tetragonal AuMgSr2 (110) (P4/mmm, No. 123), 16.1-Å-thick slab by LDA => vacuum work function 2.8 eV
orthorhombic PtTe5 (100) (Cmmm, No. 65), 8.2-Å-thick slab by r2SCAN+SOC => vacuum work function 4.7 eV
orthorhombic Ag4Cu (100) (Cmcm, No. 63), 4.0-Å-thick slab by HSEsol => vacuum work function 4.5 eV
V3Zn2N (P4132), (001) surface, 6.5 Å film by HSE06 (remark: doubtful: the k-mesh, or the interpolation on it, may be too coarse) => vacuum work function 4.0 eV
Sc6NiZn5 (Cmmm), (010) surface, 20.8 Å film by r2SCAN+rVV10 => vacuum work function 3.9 eV
tetragonal HfNiPtZn (100) (I-4m2, No. 119), 4.0-Å-thick slab by PBEsol => vacuum work function 4.3 eV
Sb5Sc4Ti, film with its surfaces parallel to the (001) planes, ~14 Å thick ({100} of the parent cubic lattice) by LDA => vacuum work function 4.4 eV
Se8Ta3W, ultrathin sheet by HSE06 => vacuum work function 5.5 eV
La3RhSe2, film with its surfaces parallel to the (001) planes, ≈9-Å-thick layer, indices in the ordered crystal's lattice basis by HSE06 => vacuum work function 2.6 eV
NbRh, (001) film, about 11 Å thick, with V for the outermost Nb by optB86b-vdW+SOC => vacuum work function 4.6 eV
SrMgPd2Ga (I-4m2), (100) surface, 8.4 Å film by mBEEF => vacuum work function 3.6 eV
tetragonal Hf3Si2 (101) (P4/mbm, No. 127), 8.0-Å-thick slab by HSE06 => vacuum work function 3.8 eV
Hf4FePt (P4/mcc), (101) surface, 8.3 Å film by HSE06 => vacuum work function 3.8 eV
CuGaMn, film with its surfaces parallel to the (11-20) planes, approximately 8 Å thick, with Ni on the outermost Cu sites by PBEsol => vacuum work function 4.6 eV
tetragonal AuPt5 (110) (P4/mmm, No. 123), 7.9-Å-thick slab by HISS => vacuum work function 5.7 eV
Y6Ru5Ag (Immm), (001) surface, 14.3 Å film by PBEsol => vacuum work function 3.7 eV
orthorhombic PdPt3V2 (010) (Cmmm, No. 65), 11.4-Å-thick slab by HSE06 (remark: doubtful) => vacuum work function 4.9 eV
orthorhombic ordered NbAs0.5P0.5 (010) (Imm2, No. 44), 10.2-Å-thick slab by r²SCAN => vacuum work function 4.7 eV
BaGe3Pd, film with its surfaces parallel to the (100) planes, approximately 9 Å thick, with Pt on the outermost Pd sites by HSEsol => vacuum work function 3.9 eV
cubic CoRuScZr (110) (F-43m, No. 216), 6.7-Å-thick slab by r2SCAN+rVV10 => vacuum work function 4.3 eV
BiIn3Te6, V_{In}^{×} (5-fold site) in a sheet, 40-atom simulation cell by r²SCAN (remark: doubtful: the cells may differ in a second way, such as a distortion that only some of them made, so their differences needn't come from the stated change) => vacuum work function 4.2 eV
tetragonal CuRh5 (101) (P4/mmm, No. 123), 5.2-Å-thick slab by r2SCAN+SOC => vacuum work function 4.8 eV
monoclinic Sb6Y5Zr (010) (C2/m, No. 12), 19.3-Å-thick slab by HSEsol => vacuum work function 3.6 eV
Hf5Rh4Zn (P4/mmm), (110) surface, 9.3 Å film by PBEsol => vacuum work function 4.1 eV